Computed values

[optB86b-vdW] Al3 Nb1 Rh2 (space group P4/mmm): density of states within about 0.4 eV of the Fermi energy = 0.388 states/eV per atom
[SevenNet-l3i5 (machine-learned potential)] Co2AgAl (space group P3m1), +2% uniaxial strain along [1-100]: mean atomic volume = 13.9 Å^3/atom
[DFT (PBEsol)] As1 P3 Si2 Sr2 (space group C2): longitudinal sound velocity vl (polycrystalline) = 4.971 km s⁻¹, S-wave velocity of the polycrystalline material = 2.639 km s⁻¹, θD from the mean sound velocity = 309.3 K
[optPBE-vdW] Ge2Sn3 (space group R3m): E_f = 0.04 eV atom⁻¹
[DFT (PBEsol)] hexagonal OsB: ab-plane electron-phonon resistivity at room temperature = 6.315 uOhm cm, phonon-limited resistivity along the c axis at room temperature = 12.37 uOhm cm, total EPC strength λ = 0.296, electronic mean free path ℓ at room temperature = 13.57 nm
[DFT (r2SCAN)] Ba4 In3 Sb4 Tl1 (space group Cm) (remark: doubtful): me* = 0.45 m0
[DFT (PBEsol)] Ag2 Al2 S2 Se1 Te1 (space group P1) (remark: doubtful): static dielectric constant κ = 9.6
[DFT (r2SCAN)] Ti6Fe4ZnIn (space group I4/mmm): mean atomic volume = 14.2 Å^3/atom
[DFT (PBEsol)] BaLa2ZnSe5 (space group I4/mcm) (remark: without LO-TO splitting): highest phonon wavenumber at q = 0 (without LO–TO splitting) = 261 cm⁻¹
[optB86b-vdW] Ga2 In1 (space group I4/mmm) (remark: doubtful: it includes the strain energy of another functional's geometry): E_f = 0.04 eV atom⁻¹
[r2SCAN+D4] Ag1 Li1 O2 (space group C2/c): E_f = -0.83 eV atom⁻¹
[DFT (LDA)] Al6 As4 Ga1 P3 (space group C2/m): density of states within about 0.4 eV of the Fermi energy = 0.367 states/eV per atom
[CAM-B3LYP] As1 Ga4 P2 Sb1 (space group P3m1): mean atomic volume = 22.9 Å^3/atom
[DFT (r2SCAN)] TiTaNb2 (space group Pmmm): density = 9.713 g cm⁻³, average nearest-neighbor distance = 2.839 Å, a-axis length = 3.279 Å, length of lattice vector b = 4.635 Å, cell parameter along the c axis = 4.664 Å, ⟨d⟩ from the Nb site to its 8 NNs = 2.845 Å
[HISS] In1 Pd2 Ti1 (space group Fm-3m) (remark: without LO-TO splitting): highest phonon wavenumber at q = 0 (without LO–TO splitting) = 199 cm⁻¹
[hybrid DFT (HSE06)] Sb2 Sc3 Se1 (space group Immm), [100] axis strained uniaxially by -2.4%: calculated energy gap = 0.00 eV